DFT results

## ScZn<sub>2</sub> in Fd-3m
HSEsol results
remark: doubtful: it includes the strain energy of another functional's geometry
ΔE (vs. P6/mmm phase): 21.96 meV atom⁻¹

## TiCu2 in Cmcm
EAM (force field) results
remark: doubtful: it relaxed to a cell whose proportions differ from the given one's by over 8%
ΔE (vs. P6/mmm phase): -11.13 meV atom⁻¹

## VSn in R-3m
RPA@r²SCAN results
ΔE (vs. P6/mmm phase): 341.8 meV atom⁻¹